DFT results

When F at the O position (4-fold site) in monoclinic InCu7O4 (P2/m) (on 1 of 8 sublattice sites) is calculated with PBEsol, the average nearest-neighbor distance at the 4-coordinate dopant site is 2.439 Å and the change in cell volume per atom is -0.163 %.